Formula	Case	Functional	Remark	Result
H-decorated O vacancy near the interface of amorphous HfO2 on amorphous InGaZnO4	0.8 Å into the a-InGaZnO4 from interface 1	HSE06	one site in one model; one charge is only metastable; the passivant doesn't stay bonded at the defect; includes a wider rearrangement of the stack; this method missed its lab check	transition level above valence band of amorphous InGaZnO4 (+3/+2) 5.26 eV
gaseous Nb(NtBu)H	name: (tert-butylimido)hydridoniobium	G0W0@ωB97X-D3(BJ)//ωB97X-D3(BJ)	not checked against measurements	binding energy of occupied level 7 (counted from the highest, with levels of like energy grouped) 12.0 eV; binding energy of occupied level 8 (counted from the highest, with levels of like energy grouped) 12.1 eV; binding energy of occupied level 9 (counted from the highest, with levels of like energy grouped) 13.0 eV; binding energy of occupied level 10 (counted from the highest, with levels of like energy grouped) 13.7 eV; binding energy of occupied level 11 (counted from the highest, with levels of like energy grouped) 15.0 eV; binding energy of occupied level 12 (counted from the highest, with levels of like energy grouped) 15.1 eV